First-principles data

| Crystal | Symmetry | Case | Method | Result |
|---|---|---|---|---|
| InGa3BP5 | R3m | -0.75% biaxial strain in the (11-20) plane | GGA-PBEsol | energy relative to the unstrained cell 1.314 meV/atom; mean in-plane stress, positive in tension -1.413 GPa |
| Pb3P2Se6 | P-3 | +1% uniaxial strain along [1-100] | SevenNet-l3i5 (machine-learned potential) | energy relative to the unstrained cell 0.187 meV/atom; uniaxial stress, positive in tension 0.207 GPa |